Computed values

ordered Hf₀.₅Zr₀.₅O₂ (space group Pc, No. 7), Sr_Hf defect, polar orthorhombic phase, Hf and Zr in alternate (001) planes, charge -1, spin 1/2, about C1 symmetry, nucleus: O with 1 Hf at 2.08 Å, 1 O at 2.08 Å, 1 Zr at 2.10 Å and 1 Sr at 2.34 Å, with the most spin
functional: r2SCAN on HSE06 geometries
remark: this charge is never the stable one
CQ(¹⁷O): -9.05 MHz
local spin population from Voronoi analysis: 0.560 electrons

monoclinic ZrO2 (space group P21/c), Nb on Zr's site next to Sr on Zr's site, charge -2, spin 1/2, about C1 symmetry, nucleus: O with 3 Zr at 2.07 to 2.34 Å and 1 Nb at 2.29 Å, 2.29 Å from the atom with the most spin
functional: PBEsol on HSE06 geometries
remark: the sign means little, as η is near 1
CQ(¹⁷O): -1.22 MHz